Simulation summary

transition-state theory on PBEsol predicts that a single Sn atom adsorbed on Pd(100) (remark: the same calculation in r2SCAN+rVV10 missed its lab check on barriers; the prefactor is assumed, and may be tenfold off) has a k_ex per path, adatom ↔ surface atom (T = 25 °C) of 0.0020 s⁻¹, a k_ex per path, adatom ↔ surface atom (T = 100 °C) of 2.2 s⁻¹, a k_ex per path, adatom ↔ surface atom (T = 250 °C) of 6700 s⁻¹ and a k_ex per path, adatom ↔ surface atom (T = 400 °C) of 570000 s⁻¹.